DFT results

Calculations on the Hf_Sc defect in N₂ScY (R3̄m, #166) with a hydrogen-like model (on r²SCAN's band mass) (remark: a hydrogen-like estimate) yield an E_C − E_D (HSE06) of 0.00 eV and a min(E_T − E_V, E_C − E_T) for the deepest defect level in HSE06 of 0.00 eV. Calculations on full-Heusler Pd₂SnY with GGA-PBEsol yield a mass per unit volume of 9.31 g/cm3, a formation energy ΔE_cp relative to the most competing phases of 21 meV atom⁻¹ and an electronic density of states at the Fermi level N(E_F) of 0.48 per eV per atom. Calculations on ordered Zr₀.₁₂₅Ti₀.₈₇₅N (Fm3̄m, #225) with GGA-PBEsol yield a bulk modulus of 295 GPa. With r²SCANh, we obtain for ordered Hf₀.₁₂₅Ti₀.₈₇₅O₂ (Immm, #71) a volume per atom of 10.6 Å3/atom. Calculations on O₄₈Sc₂₃TiY₈ (P2, #3) with HSE06 hybrid DFT yield a calculated energy band gap of 2.45 eV. With RPBE, we obtain for Bi₂PdPt₂ (R3̄m, #166) an E_ad of H using RPBE of -0.17 eV, an E_ad of S using RPBE of -0.541 eV and a ΔE_H* − ΔE_S* (RPBE) of 0.37 eV. Calculations on the (110) cubic aluminium arsenide surface with the study of adsorption in HSE06 (starting from r²SCAN's structures) yield a DFT-HSE06 adsorption energy of atomic oxygen of 0.41 eV, a DFT-HSE06 adsorption energy of atomic sulfur of -0.02 eV and a difference in adsorption energies (O minus S) at the HSE06 level of 0.427 eV. Calculations on Ag2CdSiSe2S2 (C2) with the study of doping limits (r²SCAN, against HSE06's band edges) yield an upper limit of the Fermi level under n-type doping, measured down from the CBM of 0.67 eV, an E_pin(p-type) − E_VBM of 0.23 eV and a larger of the n-type and p-type doping limits of 0.67 eV. With r2SCAN meta-GGA, we obtain for the (31-1) surface of Co5Pt2 (C2/m) a surface energy per unit area of 1.92 J/m². With r2SCAN meta-GGA, we obtain for GaMg₁₆Ra₂ (R3m, #160) a total magnetic moment per atom of 0.00 μB/atom. With r²SCAN+rVV10, we obtain for As₅BrSr₈ (I4̄, #82) a bulk modulus of 38 GPa. With r2SCAN meta-GGA, we obtain for AlErNi (P6̄2m, #189) a modulus of rigidity of 39 GPa and a Young's modulus E of 103 GPa.